Simulation summary

1. CeNiTeO6 in P42nm: r2SCAN+U formation energy -2.01 eV/atom
2. ZnGa₂GeN₄ in Pmn2₁: r²SCAN formation energy -0.50 eV/atom